Computed values

According to LAK on r2SCAN geometries, an O atom (bonded to 2 In and 2 Ga; 2.58 Å from the defect) at an O vacancy holding one H (charge +1; as H on metal; the missing O was bonded to 1 In, 1 Ga and 1 Zn; nearest metals Ga at 2.0 Å, In at 2.3 Å, Zn at 2.5 Å, Ga at 2.8 Å and Ga at 3.2 Å) in InGaZnO4 in the amorphous state (remark: such values missed their lab check; a learned potential made the glass) has a ¹⁷O QCC (C_Q) of 2.80 MHz.